Compound & Space group & System & Functional & Remark & Result \\
\hline
Mg8ScPt6 & R-3 & (0001) surface, 10.8 Å film & hybrid DFT (HSE06) & - & work function φ 3.33 eV \\
Pt2PdGe4 & R-3m & (11-20) surface, 9.9 Å film & r2SCAN+SOC & doubtful: it includes the strain energy of another functional's geometry & surface energy σ 1.00 J m⁻² \\
monoclinic indium niobate & - & Bi replacing Nb, 1 in 4 & DFT (PBEsol) & - & substitutional energy 6.78 eV \\
triclinic ordered InTe$_{0.5}$S$_{2.5}$ & P1 & - & SevenNet-l3i5+D3(BJ) (machine-learned potential) & - & bulk elastic modulus 25 GPa \\